monoclinic zirconium oxide (P2₁/c), pair made of a Ga dopant on a Zr site and a Ga dopant on a Zr site, net charge -2 e
functional: r2SCAN
Bader effective charge of an individual Zr atom at a distance of 3.0 Å from the defect center: 2.66 e
Bader effective charge of an individual O atom at a distance of 3.1 Å from the defect center: -1.31 e
Bader effective charge of an individual O atom at a distance of 3.3 Å from the defect center: -1.31 e
Bader effective charge of an individual O atom at a distance of 3.8 Å from the defect center: -1.36 e
average partial charge from Bader analysis of 2 oxygen atoms 3.9 Å away from the defect center: -1.31 e
Bader effective charge of an individual Zr atom at a distance of 3.9 Å from the defect center: 2.65 e

pristine monoclinic HfO₂(1̄11), ligand transfer O* + Htfac → O-H* + tfac* (tfac = trifluoroacetylacetonate), which hands tfac to a top Hf atom (originally bonded to 6 O), 1.31 nm² supercell
functional: rev-vdW-DF2//r2SCAN+rVV10
remark: not checked against measurements
adsorption energy before reaction (negative if bound): -1.19 eV
reaction energy from the separated reactants to the product: -2.12 eV
energy change of reaction from isolated reactants to product, with the surface in its lowest-energy structure found: -2.48 eV

a-Si₂N₂O (1.7 NH₂ nm⁻², 3.4 OH nm⁻², 3.4 NH nm⁻²), etch step (*O)Si(OH)3 + H2O(g) → *OH + Si(OH)4(g) (H2O breaking the last Si-O back bond; once the site has reacted with 2 H2O), initial d(Si-O) = 1.62, 1.62, 1.63, 1.63 Å at the reacting Si, 1.62 Å bond broken, cell area 1.18 nm²
functional: HSE06-D3(BJ)//r2SCAN+rVV10
remark: not checked against measurements; its edge-sharing tetrahedra may be unusually reactive; one patch of a glass that a learned potential made; one site of one small amorphous model; the surface is metastable, as it has a lower form
energy of reaction for infinitely separated reactants and products: 0.95 eV
energy of the adsorbed products relative to the separated reactants: -0.14 eV
energy required to desorb the volatile reaction product: 1.09 eV

antimony interstitial in amorphous La₂O₃, in charge state +1, EF = (E_VBM + E_CBM)/2, averaged over the most favourable site per cell
functional: r2SCAN
remark: not checked against measurements; a learned potential made the glass; the glass settled further in some cells
solution energy relative to bulk Sb: 0.26 eV
insertion energy relative to an isolated Sb atom: -2.28 eV

near-interface V_O–H defect in the o-Hf₀.₅Zr₀.₅O₂(100)/a-SiO₂ stack, located 1.8 Å inside the orthorhombic Hf₀.₅Zr₀.₅O₂ layer from interface 1
functional: HSE06
remark: one site in one model
total spin moment in charge state -1: 0.00 μB
shortest bond length of the H atom, to Hf, charge state -1: 2.074 Å
partial charge of the hydrogen atom from intrinsic atomic orbitals, charge state -1: -0.32 e

an extra H atom in amorphous W2C, mean over cells, no tunneling
functional: r2SCAN + harmonic transition-state theory
remark: not checked against measurements; for H in metallic glasses such barriers are mostly above the measured ones; a learned potential made the glass; may be off by several orders of magnitude
log₁₀(D/m² s⁻¹) at 25 °C: -22.0
log₁₀(D/m² s⁻¹) at 100 °C: -18.9
log₁₀(D/m² s⁻¹) at 400 °C: -13.3

reaction cyclo[CH(SiI)CHCHCHCH]* → cyclo[CH(Si)CHCHCHCH]* + I* on ScSi(010)
functional: non-spin-polarized r2SCAN+rVV10//rev-vdW-DF2
remark: the same calculation in rev-vdW-DF2 missed its lab check; these minima needn't be the lowest
Ea,fwd (from the adjacent pre-TS minimum): 0.022 eV
reverse barrier height measured from the first local minimum past the saddle point: 1.901 eV

ordered Hf₀.₅Zr₀.₅O₂ (Pc), pair made of a Ga dopant on a Hf site and a missing O atom, ferroelectric orthorhombic phase with alternating (001) planes of Hf and Zr, q = -2, S = 1/2, at the O site neighboring 2 Hf and 1 Zr at 2.11 Å on average, near-C1 symmetry
functional: r2SCAN on HSE06 geometries
N↑ − N↓ summed over all Ga atoms: 0.24 electrons
N↑ − N↓ summed over all Hf atoms: 0.14 electrons
N↑ − N↓ summed over all O atoms: 0.31 electrons
N↑ − N↓ summed over all Zr atoms: 0.32 electrons

an adatom of Sn on free-standing monolayer phosphorene
functional: rev-vdW-DF2
remark: not checked against measurements
binding energy of the free neutral atom to the sheet (positive if bound): 2.03 eV

aqueous cleavage of the Ge-Ge bond of GeH2-Ge on an edge of a ten-atom cage cut from germanium and capped with H, as on a (100) face (a cluster model of germanium) by OH⁻, 1 M etchant, +3 explicit H2O, direct reaction, no adduct formed
functional: ωB97M-V/SMD//B3LYP-D4
remark: this method missed its lab check; ωB97M-V's barriers for Ge and SiGe are far above those from measured etch rates
gas-phase electronic contribution to the activation free energy at 25 °C: -39.9 kJ/mol
continuum solvation component of the Gibbs free energy barrier at 25 °C: 99.8 kJ/mol
zero-point correction to the Gibbs free energy barrier at 25 °C: -1.4 kJ/mol
thermal enthalpy contribution to the Gibbs free energy of activation at 25 °C: -1.5 kJ/mol
entropic contribution (−TΔS‡) to the Gibbs free energy of activation at 25 °C: 59.0 kJ/mol

platinum dialuminide (PtAl₂) (Fm3̄m), freestanding 3.15-nm-thick (100)-oriented thin film, atomic layers: 21, termination: Al on both faces
functional: PBEsol on rescaled r2SCAN geometries
remark: not checked against measurements
per-atom excess energy E_exc vs. bulk (0 K, extra atoms vs. Al metal): 0.097 eV atom⁻¹
excess energy per unit nominal surface area at 0 K with metallic aluminum as the reference for surplus atoms: 1.43 J/m²

SiH₃Cl* dissociation to SiH₃* and Cl* on the Ni/Si-terminated NiSi(111) surface at a preadsorbed PF₃ coverage of 2.6 nm⁻², supercell area of 1.16 nm²
functional: harmonic transition-state theory on rev-vdW-DF2
remark: this method missed its lab check on clean surfaces' barriers; an adsorbed state may be short-lived
log10 of the forward rate coefficient in s⁻¹ at 200 °C: 5.9
log10 of the forward rate coefficient in s⁻¹ at 300 °C: 6.9
log10 of the forward rate coefficient in s⁻¹ at 400 °C: 7.6

SrTiO₃–SrHfO₃ perovskite superlattice with (110) orientation, unstressed stack of alternating 2- and 2-cation-plane slabs, Pc
functional: DD-PBE0 on r2SCAN+rVV10 geometries
remark: not checked against measurements
calculated energy band gap: 4.54 eV

cyclo[CCCHCH(O)CH]* → CHCCCHCHO* on Ir(100)
functional: r2SCAN+rVV10//rev-vdW-DF2
remark: not checked against measurements
reaction energy at infinite separation of the adsorbed species: -0.46 eV

Rh (Fm-3m), cleavage through a sheet of V on Rh sites in the (111) plane, 4.0 V per nm² or 1 per 4 primitive cells of the plane, neutral cell, cut between atomic planes 2.19 Å apart, with V on the relaxed surface after cleaving
functional: r2SCAN
remark: r2SCAN probably overstates the clean faces' magnetism
q_Bader(V): 1.17 e
shortest V-Rh interatomic distance: 2.565 Å
V height above the topmost host atom: -0.10 Å
V magnetic moment: 1.34 μB

diamond(111) otherwise covered with H, reaction BH2* → BH* + H* (decomposition of an adsorbed fragment; the group's H moves to a surface C atom that is two bonds from its site) at two neighbouring top atoms (C-BH2 and bare C), cell area 0.88 nm²
functional: r2SCAN+rVV10
remark: its k-points omit Γ, so the gap may be too wide
highest occupied level of the slab relative to the vacuum level before the reaction: -4.19 eV
vacuum-aligned lowest empty level of the slab before the surface reaction: -2.24 eV

In-Ga-Zn oxide (amorphous, 3:2:1 metal atomic ratio), In atom (bonded to 5 O at 2.04 to 2.17 Å), quenched structure 8, no defects
functional: HSE06 on r2SCAN geometries
remark: such values missed their lab check, which had only other elements; a learned potential made the glass
¹¹⁵In NQCC (C_Q): -225 MHz

InP (F-43m), Cu on In's site at the In core of the Lomer edge dislocation, Burgers vector 1/2⟨110⟩, line along ⟨110⟩, glide plane (001), core structure: 5/7 ring, one defect per 16.7 Å of line
functional: HSE06 on r2SCAN geometries
remark: the same calculation in r2SCAN missed its lab check in Si; may be much too strong, as the cell's other dislocations add to the shear; the crystal between the cell's cores is strongly sheared
binding energy to the dislocation in charge state 0 (positive = attractive): 1.61 eV

non-crystalline Ga-Zn oxide of metal composition Ga:Zn = 5:1, H atom (neighbours Ga at 1.58 Å (which has 3 O), Ga at 1.76 Å (4 O); nearest O at 2.29 and 2.45 Å) at an O vacancy with one H 4.0 Å away (charge +1; as H on metal; the missing O was bonded to 3 Ga; the metals nearest to the vacant site are Ga at 1.7 Å, Ga at 2.1 Å, Ga at 2.4 Å, Ga at 3.0 Å and Ga at 3.4 Å)
functional: LAK on r2SCAN geometries
remark: such values missed their lab check, which had only other elements; a learned potential made the glass; includes a lasting rearrangement of the glass
nuclear quadrupole coupling constant C_Q of ²H: 0.109 MHz
electric-field-gradient (EFG) asymmetry η: 0.14

the gas-phase oxidative addition RhH(PF3)3 + SiH2Cl2 → RhH(SiH2Cl)Cl(PF3)3
functional: ωB97M-V//ωB97X-D3(BJ)
remark: this method missed its lab check on activation energies
ΔH‡(298 K) relative to separated reactants on the singlet surface: 24.1 kJ/mol

gas-phase protolysis Ta(N(CH₃)₂)5 + H₂O₂ → Ta(N(CH₃)₂)4(OOH) + HN(CH₃)₂
functional: PW6B95-D3(BJ)//ωB97X-D3(BJ)
remark: the same calculation in ωB97M-V missed its lab check on transition metals' reaction enthalpies
ΔrH(298 K): -69.4 kJ/mol

amorphous SiO2 with 4.1 OH per nm², band of the Si-O stretch of O bonded to Mo and Si (the lower in wavenumber of 2 such; one mode per cell) at the reacting site before the step O-H* + (O)2MoCl3* → (O)3MoCl2* + HCl (earlier: MoCl5 binds at O-H and loses Cl as HCl, then the grafted group loses Cl as HCl to another O-H), 1.5 nm² cell
functional: PBEsol
remark: not checked against measurements; one small patch, and a learned potential made the glass; less sure, as it couples to atoms that were held
surface-normal component of the infrared intensity per cell: 16 km/mol

reaction Ru(dmbd)(CO)3* → Ru(CO)3* + dmbd* on Al-terminated RuAl(100) precovered with 14.9 Al per nm², 1.61 nm² cell, dmbd: 2,3-dimethylbutadiene
functional: RPBE//rev-vdW-DF2
remark: the surface itself rearranges; an adsorbed state may be short-lived; the barrier may be far too high, as the path may not begin at the reactant's lowest pose; the layer is metastable; only an estimate, as no saddle converged; further bonds break past the saddle; the reactant is unbound in this method, so this means little
Ea from the adsorbed reactant: 0.34 eV

Br transfer from adsorbed SiBr₂CH₃ to the Mo/Si-terminated tetragonal MoSi₂(110) surface to give SiBrCH₃* and Br*
functional: optB88-vdW//rev-vdW-DF2
remark: not checked against measurements
reaction energy at infinite separation of the adsorbed species: 0.11 eV